When tetragonal Zr₂GeSiO₈ (space group I-4, No. 82) (-1.5% biaxial strain in the (110) plane) is calculated with rigid-ion Morse (force field), the volume is 10.1 Å³/atom.